Simulation summary

* BaCuAmSe3 in Cmcm: r2SCAN+rVV10 mean atomic volume 26.2 Å³ per atom
* RbGaAs in C2/m: r2SCAN+rVV10 mean atomic volume 28.7 Å³ per atom
* Ba8Au5 in C2/m: DFT-r2SCAN mean atomic volume 45.9 Å³ per atom
* Pd3CuZn12 in P4/mmm: DFT-r2SCAN mean atomic volume 13.7 Å³ per atom
* Mg2IrAg in P4/mmm: DFT-r2SCAN mean atomic volume 16.3 Å³ per atom
* Y2MgRh4Si3 in P-4m2: DFT-r2SCAN mean atomic volume 16.9 Å³ per atom
* Sc3RuAg2 in P4/mmm: DFT-r2SCAN mean atomic volume 18.7 Å³ per atom
* AgTe2 in Pnnm: r2SCAN+rVV10 mean atomic volume 28.7 Å³ per atom
* Ta2NbWCo2 in Fmm2: DFT-r2SCAN mean atomic volume 15.0 Å³ per atom
* quadruple perovskite YbCu3Mn4O12: r2SCAN+U mean atomic volume 9.5 Å³ per atom
* Ba4As2P in I-42d: r2SCAN+rVV10 mean atomic volume 34.1 Å³ per atom
* CsSeS2 in C2/c: r2SCAN+rVV10 mean atomic volume 35.6 Å³ per atom